Simulation summary

PBE+D3(BJ) gives rhombohedral AuBiAsCl (space group R3m, #160) a lowest optical phonon frequency at Γ (imaginary shown as negative) of -40.79 cm^-1.
GGA-PBE gives tetragonal ZrTiO4 (space group I-4m2, #119) (-1% biaxial strain in the (001) plane) a lowest optical phonon frequency at Γ (imaginary shown as negative) of -128.7 cm^-1 and an average ε_∞ of 5.564.
GGA-PBE gives tetragonal CoNiSi4 (space group P4/mmm, #123) (+2% uniaxial strain along [001], other dimensions held) a lowest optical phonon frequency at Γ (imaginary shown as negative) of 172.3 cm^-1.
MACE-MPA-0 (machine-learned potential) predicts that monoclinic Li2ScYS4 (space group C2/m, #12) has a lowest optical phonon frequency at Γ (imaginary shown as negative) of 106.2 cm^-1.
PET-MAD-S 1.6 (machine-learned potential) gives hexagonal Ba2Ag2CS (space group P-6m2, #187) a lowest optical phonon frequency at Γ (imaginary shown as negative) of -213.1 cm^-1.
DFT-LDA predicts that Pb2SiC (space group Cm) has a lowest optical phonon frequency at Γ (imaginary shown as negative) of 19.19 cm^-1.
r²SCAN predicts that hexagonal CrSi2 (+3% uniaxial strain along [0001]) has a lowest optical phonon frequency at Γ (imaginary shown as negative) of 208.4 cm^-1.
AM05 gives trigonal YLuO3 (space group P3m1, #156) a lowest optical phonon frequency at Γ (imaginary shown as negative) of 119.5 cm^-1.
PET-OMat-S (machine-learned potential) predicts that hcp Y (+1.5% uniaxial strain along [11-20], other dimensions held) has a lowest optical phonon frequency at Γ (imaginary shown as negative) of 78.50 cm^-1.
SevenNet-0 (machine-learned potential) gives tetragonal Pb2ZrTaO6 (space group P4/mmm, #123) a lowest optical phonon frequency at Γ (imaginary shown as negative) of -109.5 cm^-1.
GGA-PBEsol predicts that rhombohedral Al2PSb (space group R3m, #160) has a lowest optical phonon frequency at Γ (imaginary shown as negative) of 70.17 cm^-1.
WC predicts that cubic Ni2MnTl (space group Fm-3m, #225) has a lowest optical phonon frequency at Γ (imaginary shown as negative) of 165.4 cm^-1.